Crystal & Space group & Method & Computed lowest direct bandgap [eV] & Computed band gap in the presence of spin-orbit coupling [eV] \\
\hline
SrTeO$_3$ & R$\bar{3}$ & HSE & 4.81 & 4.77 \\